Computed values

Within hybrid DFT (HSE06), tetragonal In5PAs2Sb2(100) surface [I-4m2] (t_film = 6.6 Å) is found to have a calculated minimum direct band gap of 1.140 eV.
Within r2SCAN+D3(BJ), tetragonal K4AgCl5(110) surface [I4] (t_film = 13.5 Å) is found to have a calculated minimum direct band gap of 3.739 eV.
tetragonal RbK2NbO4(100) surface [I-42m] (t_film = 8.9 Å) was studied in hybrid DFT (HSE06), where its calculated minimum direct band gap equals 3.799 eV.
The (100) surface of MgCd2SSe2 [Immm] (7.8 Å film) was studied in HSEsol, where its calculated minimum direct band gap equals 1.246 eV.
Janus SnSSe [P3m1] was studied in DFT (LDA), where its calculated minimum direct band gap equals 1.209 eV.
trigonal Rb2LiRhBr6(10-10) surface [P-3m1] (t_film = 18.9 Å) was studied in hybrid DFT (HSE06), where its calculated minimum direct band gap equals 3.085 eV.
rhombohedral LiAuH2(11-20) surface [R-3m] (t_film = 11.0 Å) was studied in HSE12 (remark: doubtful: the k-points may have missed a band edge, or a crossing of bands), where its calculated minimum direct band gap equals 2.183 eV.
The (100) surface of perovskite SrHfS3 [Pnma] (10.6 Å film) was studied in r2SCAN+D3(BJ)+SOC, where its calculated minimum direct band gap equals 1.935 eV.
triclinic In6HgTe4(110) surface [P-1] (t_film = 8.1 Å) was studied in HSE12, where its calculated minimum direct band gap equals 1.076 eV.
Within DFT (r2SCAN), PtSnS [Pca21] is found to have a calculated minimum direct band gap of 0.963 eV.
monoclinic RbHgSbSe3(001) surface [P2_1/c] (t_film = 4.2 Å) was studied in HISS, where its calculated minimum direct band gap equals 2.185 eV.
cristobalite-type germanium dioxide(001) surface [P4_12_12] (t_film = 5.4 Å) was studied in hybrid DFT (HSE06), where its calculated minimum direct band gap equals 3.945 eV. When bulk GeO2 (rutile, P42/mnm) is measured, the band gap is 4.68 eV.
rhombohedral Cs2Rb2HgBi2 [R-3m] was studied in hybrid DFT (HSE06), where its calculated minimum direct band gap equals 0.995 eV.
Within hybrid DFT (HSE06), 2H-silver aluminate(10-10) surface (t_film = 12.5 Å) is found to have a calculated minimum direct band gap of 3.363 eV.
Within DFT (r2SCAN), the (001) surface of Rb2TlBr3 [Immm] (7.2 Å film) is found to have a calculated minimum direct band gap of 3.944 eV.
Within hybrid DFT (HSE06), monoclinic YCuSTe(010) surface [P2_1/c] (t_film = 11.0 Å) is found to have a calculated minimum direct band gap of 1.115 eV.